Formula, Symmetry, Theory, Unit cell dimension a [Å], Lattice constant b [Å], c-axis lattice parameter [Å]
Mg1 O2 Sn1, No. 42, DFT-HSE06, 5.395, 16.13, 9.307